{"formula": "YNi3Si2", "sg": "P6/mmm", "xc": "DFT-LDA", "remark": "without LO-TO splitting", "highest phonon wavenumber at q = 0 (without LO–TO splitting) [1/cm]": 433}
{"formula": "C5H5N3Te", "sg": "P-1", "xc": "DFT-LDA", "remark": "doubtful: it includes the strain energy of another functional's geometry", "formation energy [eV atom⁻¹]": 0.01}